Computed values

transition-state theory on RPBE with r²SCAN+rVV10's prefactor gives a single Ir adatom on a 2-ML pseudomorphic Ru film on Ir(111) (remark: not checked against measurements; the added element's arrangement is assumed) a rate constant k_hop(25 °C) per path, easiest direction of 470 s⁻¹, a rate constant k_hop(100 °C) per path, easiest direction of 43000 s⁻¹, a rate constant k_hop(250 °C) per path, easiest direction of 7.3e+06 s⁻¹ and a rate constant k_hop(400 °C) per path, easiest direction of 1.3e+08 s⁻¹.
rev-vdW-DF2//r²SCAN+rVV10 gives the reaction [C4H9O3P]H* + Hf(OtBu)4 → [C4H9O3P]Hf(OtBu)3* + tBuOH (Hf(OtBu)4 = tetrakis(tert-butoxo)hafnium) at a full inhibitor layer of butylphosphonic acid (bound by BuPO3H2 + OH* → PC4H10O3* + H2O; 3.4 per nm²), less one molecule per cell, on amorphous SiO2 with 4.1 OH/nm² (in-plane cell area 1.45 nm²) (remark: not checked against measurements; a chelated product may be lower; one patch of a glass that a learned potential made; the slab has a lower form) a reaction energy from the separated reactants to the adsorbed products of -1.72 eV and a ΔE, separated reactants → separated products of -1.09 eV.